Simulation summary

Within HSE06's gap, shifted by Allen-Heine-Cardona theory (r²SCAN) and a learned potential's expansion (of a structure that only it relaxed), wurtzite ZnS (space group P63mc) is found to have a band gap at room temperature using r2SCAN phonons of 3.20 eV. Within r²SCAN+rVV10, AlGeSe (space group No. 166) is found to have a calculated band gap E<sub>g</sub> of 1.06 eV.